Calculated properties

compound & system & method & remark & result \\
\hline
amorphous In-Zn oxide (In:Zn = 1:1) & Zn atom (bonded to 4 O; 3.69 Å from the defect) at an O vacancy (charge 0; the missing O was bonded to 1 In and 2 Zn; nearest metals In at 1.2 Å, Zn at 1.8 Å, Zn at 1.8 Å, In at 3.4 Å and Zn at 3.5 Å) & LAK on r²SCAN geometries & such values missed their lab check; a learned potential made the glass & ⁶⁷Zn quadrupolar coupling constant C_Q 17.6 MHz \\
amorphous oxide of In and Zn in the atomic ratio 1:2 & Zn atom (bonded to 4 O; 3.75 Å from the defect) at an O vacancy holding one H (charge +1; as H on metal; the missing O was bonded to 2 In and 1 Zn; nearest metals Zn at 1.8 Å, In at 2.0 Å, In at 2.3 Å, In at 3.2 Å and Zn at 3.5 Å) & LAK on r²SCAN geometries & such values missed their lab check; a learned potential made the glass & ⁶⁷Zn quadrupolar coupling constant C_Q 19.4 MHz \\
In-Ga-Zn oxide (amorphous, 1:3:6 metal atomic ratio) & Zn atom (with a share of the trapped electrons; neighbours O at 1.95, 1.98 and 2.13 Å; nearest metal Zn at 2.42 Å; 4.72 Å from the defect) at interstitial H (charge -1; as a hydroxyl; nearest metals Zn at 2.6 Å, Zn at 2.7 Å, Zn at 2.9 Å, Ga at 3.0 Å and In at 3.2 Å) & LAK on r²SCAN geometries & such values missed their lab check; a learned potential made the glass; it may ionize in a larger cell; metals trap two of the electrons, and in HSE06 such forms are almost never as stable as charge +1 & ⁶⁷Zn quadrupolar coupling constant C_Q 24.7 MHz; quadrupolar asymmetry parameter ηQ 0.42 \\